Within PBEsol, TiNbBi2 [P4mm, tetragonal] is found to have a phonon contribution to the resistivity at T = 300 K along the best-conducting axis, including spin-orbit effects of 15.12 uOhm cm, an electrical resistivity anisotropy ratio (max/min) including spin-orbit coupling of 13.02, a Ziman electron-phonon resistivity at 77 K with SOC of 3.82 uOhm cm, a relative temperature coefficient of the electron-phonon resistivity, d(ln ρ)/dT, at 300 K with spin-orbit coupling (SOC) of 0.358 % per K, a Drude electron collision time at 300 K with spin-orbit effects included of 22.2 fs and a plasma frequency (PBEsol+SOC) of 3.18 eV.